{"compound": "Ag3Pd3Cd2", "space_group": "Fmmm", "method": "hybrid DFT (HSE06)", "remark": "doubtful: it includes the strain energy of another functional's geometry", "energy of mixing ΔE_mix (reference states: Ag₃Cd and Pd₃Cd, both in space group Pm3̄m) [meV/atom]": -110.6}
{"compound": "AgPd₅Cd₂", "space_group": "I4/mmm, #139", "method": "SevenNet-l3i5 (machine-learned potential)", "remark": "doubtful: the cell and its end members may not have kept one structure", "energy of mixing ΔE_mix (reference states: Ag₃Cd and Pd₃Cd, both in space group Pm3̄m) [meV/atom]": -42.79}